PBE0-D3(BJ)//ωB97X-D3(BJ) gives the gas-phase dissociation Si(NH2)(NMe2) → Si(NH2) + NMe2 (remark: not checked against measurements) a D_0 of 3.58 eV.

r2SCAN meta-GGA predicts that an In atom (with a share of the trapped electrons; neighbours O at 2.15, 2.15 and 2.15 Å; nearest metal Ga at 2.67 Å; 2.5 Å from the defect) at interstitial H (charge -1; as a hydroxyl; nearest metals Ga at 2.4 Å, In at 2.5 Å, Ga at 3.0 Å, In at 3.3 Å and Ga at 3.3 Å) in amorphous oxide with a metal composition of In:Ga:Zn = 1:2:1 (remark: not checked against measurements; a learned potential made the glass; metals trap two of the electrons, and in HSE06 such forms are almost never as stable as charge +1; includes a lasting rearrangement of the glass; without the cell's charged background, about 0.2 eV higher per unit of positive charge; with the core hole its sign may differ) has an In 1s binding energy shift in the initial-state approximation, relative to the In mean in the pristine film of 0.33 eV and an initial-state ΔBE(In 1s) vs. the same atom without the defect of -0.02 eV.